Simulation summary

r2SCAN+U predicts that BaCr5La5O18Ti in P3 has a density-of-states mass of conduction electrons of 7.2 m0, an effective density of states in the conduction band at 300 K of 4.9e+20 per cm³, a separation between the lowest conduction band and the next one of the same spin of 0.00 eV, an energy offset to the CBM of the other spin channel of 0.13 eV, a hole effective mass of 10 m0 and a density of states effective mass of holes of 8.5 m0.

r2SCAN+U predicts that Cd2F9NiRb3 in P-3m1 has an energy offset ΔE to the next same-spin valence band of 0.07 eV.